DFT results

When La4N2S2Se [C2/m] is calculated with PET-OMat-S (machine-learned potential), the shear modulus (Hill average) is 29.80 GPa, the Young's modulus (Hill average) is 76.55 GPa, the Poisson's ratio (Hill average) is 0.284, the longitudinal speed of sound in a polycrystal is 4.378 km/s, the transverse speed of sound in a polycrystal is 2.403 km/s and the elastic Debye temperature is 269.3 K.
When K2AgCuTe2 [P-6m2] is calculated with PET-MAD-S 1.6+D3(BJ) (machine-learned potential), the shear modulus (Hill average) is 18.69 GPa, the Young's modulus (Hill average) is 46.31 GPa, the elastic constant C11 is 80.53 GPa, the elastic constant C12 is 33.31 GPa, the elastic constant C13 is 12.64 GPa and the elastic constant C33 is 29.70 GPa.
We ran rigid-ion Morse (force field) on Mg4GeSiO8 [P3m1] and found that its shear modulus (Hill average) is 49.32 GPa, its Young's modulus (Hill average) is 128.7 GPa, its elastic constant C11 is 145.7 GPa, its elastic constant C12 is 80.87 GPa, its elastic constant C13 is 64.83 GPa and its elastic constant C33 is 311.9 GPa.
We ran rVV10 on In2Ga2SSe3 [Pm] and found that its shear modulus (Hill average) is 15.73 GPa, its Young's modulus (Hill average) is 40.00 GPa and its Poisson's ratio (Hill average) is 0.271.
We ran DFT (PBEsol) on Mg3Zn3S2Se2Te2 [P1] and found that its shear modulus (Hill average) is 19.71 GPa, its Young's modulus (Hill average) is 52.62 GPa, its highest zone-centre vibration of the computed cell is 348.6 cm⁻¹, its energy of mixing from Zn3SSeTe and Mg3SSeTe in the Cm structure is 31.16 meV/atom, its Poisson's ratio (Hill average) is 0.335 and its longitudinal speed of sound in a polycrystal is 4.374 km/s.
We ran PET-OMat-S (machine-learned potential) on Ti3Fe6InGa2 [Immm] and found that its shear modulus (Hill average) is 84.01 GPa, its Young's modulus (Hill average) is 212.3 GPa, its highest zone-centre vibration of the computed cell is 276.5 cm⁻¹, its energy of mixing from TiFe2In and TiFe2Ga in the Fm-3m structure is 11.56 meV/atom, its Poisson's ratio (Hill average) is 0.264 and its longitudinal speed of sound in a polycrystal is 5.780 km/s.
We ran PET-OMat-S (machine-learned potential) on CaCo2BP [I4mm] and found that its shear modulus (Hill average) is 66.54 GPa, its Young's modulus (Hill average) is 161.3 GPa, its elastic constant C11 is 234.1 GPa, its elastic constant C12 is 74.62 GPa, its elastic constant C13 is 52.61 GPa and its elastic constant C33 is 97.84 GPa.
When Ti2CuAl3 [P3m1] is calculated with PET-OMat-S (machine-learned potential), the shear modulus (Hill average) is 44.84 GPa, the Young's modulus (Hill average) is 116.5 GPa, the elastic constant C11 is 141.3 GPa, the elastic constant C12 is 74.22 GPa, the elastic constant C13 is 54.80 GPa and the elastic constant C33 is 227.7 GPa.
We ran HISS on TiZrCrMo3 [R3m] and found that its shear modulus (Hill average) is 73.03 GPa, its Young's modulus (Hill average) is 196.8 GPa, its elastic constant C11 is 333.1 GPa, its elastic constant C12 is 162.2 GPa, its elastic constant C13 is 160.8 GPa and its elastic constant C33 is 303.5 GPa.
We ran PET-MAD-S 1.6 (machine-learned potential) on Li2InScSe3S [P1] and found that its shear modulus (Hill average) is 12.98 GPa, its Young's modulus (Hill average) is 34.60 GPa, its Poisson's ratio (Hill average) is 0.332, its longitudinal speed of sound in a polycrystal is 3.788 km/s, its transverse speed of sound in a polycrystal is 1.898 km/s and its elastic Debye temperature is 215.4 K.
We ran PET-MAD-S 1.6 (machine-learned potential) on HfTi2Pt4Bi4 [I-42m] and found that its shear modulus (Hill average) is 29.59 GPa, its Young's modulus (Hill average) is 80.72 GPa, its elastic constant C11 is 130.4 GPa, its elastic constant C12 is 88.06 GPa, its elastic constant C13 is 86.17 GPa and its elastic constant C33 is 113.0 GPa.
When Sr2CaAl [P4mm] is calculated with MACE-MPA-0 (machine-learned potential), the shear modulus (Hill average) is 13.79 GPa, the Young's modulus (Hill average) is 33.82 GPa, the elastic constant C11 is 41.07 GPa, the elastic constant C12 is 7.68 GPa, the elastic constant C13 is 14.88 GPa and the elastic constant C33 is 28.78 GPa.
When PtAg3 [P4/mmm] is calculated with PET-OMAD-S (machine-learned potential), the shear modulus (Hill average) is 46.24 GPa, the Young's modulus (Hill average) is 125.1 GPa, the elastic constant C11 is 237.6 GPa, the elastic constant C12 is 74.84 GPa, the elastic constant C13 is 121.9 GPa and the elastic constant C33 is 166.1 GPa.
When Sr4SnAs [Cmcm] is calculated with PET-OMAD-S (machine-learned potential), the shear modulus (Hill average) is 19.61 GPa, the Young's modulus (Hill average) is 47.46 GPa, the Poisson's ratio (Hill average) is 0.210, the longitudinal speed of sound in a polycrystal is 3.494 km/s, the transverse speed of sound in a polycrystal is 2.117 km/s and the elastic Debye temperature is 214.2 K.
When LiHg2TlSe4 [I-42m] is calculated with DFT (PBEsol), the shear modulus (Hill average) is 12.06 GPa, the Young's modulus (Hill average) is 32.73 GPa, the elastic constant C11 is 45.65 GPa, the elastic constant C12 is 33.94 GPa, the elastic constant C13 is 33.89 GPa and the elastic constant C33 is 49.89 GPa.
When CdHgZn2Se4 [P-42m] is calculated with PET-OMAD-S (machine-learned potential), the shear modulus (Hill average) is 20.96 GPa, the Young's modulus (Hill average) is 55.87 GPa, the elastic constant C11 is 71.80 GPa, the elastic constant C12 is 46.57 GPa, the elastic constant C13 is 47.76 GPa and the elastic constant C33 is 74.33 GPa.
When ScCu3In2O6 [P-3m1] is calculated with PET-MAD-S 1.6 (machine-learned potential), the shear modulus (Hill average) is 41.82 GPa, the Young's modulus (Hill average) is 114.0 GPa, the elastic constant C11 is 190.1 GPa, the elastic constant C12 is 75.87 GPa, the elastic constant C13 is 109.0 GPa and the elastic constant C33 is 356.5 GPa.
We ran DFT (PBEsol) on MgGeSb2O8 [C2/m] and found that its shear modulus (Hill average) is 32.21 GPa, its Young's modulus (Hill average) is 83.27 GPa, its Poisson's ratio (Hill average) is 0.292, its longitudinal speed of sound in a polycrystal is 4.599 km/s and its transverse speed of sound in a polycrystal is 2.490 km/s.
We ran MACE-MPA-0 (machine-learned potential) on Al3BN2P2 [P3m1] and found that its shear modulus (Hill average) is 58.41 GPa, its Young's modulus (Hill average) is 150.5 GPa, its elastic constant C11 is 183.6 GPa, its elastic constant C12 is 74.16 GPa, its elastic constant C13 is 75.81 GPa and its elastic constant C33 is 257.4 GPa.
When BaMgZrSe4 [P4/nbm] is calculated with PET-OMAD-S+D3(BJ) (machine-learned potential), the shear modulus (Hill average) is 10.53 GPa, the Young's modulus (Hill average) is 28.12 GPa, the elastic constant C11 is 56.69 GPa, the elastic constant C12 is 8.19 GPa, the elastic constant C13 is 13.63 GPa and the elastic constant C33 is 76.15 GPa.
When CrTiSi3C5 [P3m1] is calculated with PET-OMat-S (machine-learned potential), the shear modulus (Hill average) is 87.01 GPa, the Young's modulus (Hill average) is 224.9 GPa, the elastic constant C11 is 341.2 GPa, the elastic constant C12 is 103.1 GPa, the elastic constant C13 is 106.6 GPa and the elastic constant C33 is 311.0 GPa.
When WTiSi4 [P4/nmm] is calculated with PET-OMat-S (machine-learned potential), the shear modulus (Hill average) is 109.7 GPa, the Young's modulus (Hill average) is 269.3 GPa, the elastic constant C11 is 239.3 GPa, the elastic constant C12 is 161.8 GPa, the elastic constant C13 is 87.49 GPa and the elastic constant C33 is 329.7 GPa.
We ran DFT (PBEsol) on Al3NPAs [Imm2] and found that its shear modulus (Hill average) is 50.31 GPa, its Young's modulus (Hill average) is 129.6 GPa, its Poisson's ratio (Hill average) is 0.288, its Vickers hardness (empirical estimate) is 7.596 GPa and its longitudinal speed of sound in a polycrystal is 7.197 km/s.
We ran PET-MAD-S 1.6 (machine-learned potential) on GaAl6N3P4 [R3m] and found that its shear modulus (Hill average) is 60.44 GPa, its Young's modulus (Hill average) is 152.5 GPa, its elastic constant C11 is 178.2 GPa, its elastic constant C12 is 53.34 GPa, its elastic constant C13 is 64.00 GPa and its elastic constant C33 is 258.0 GPa.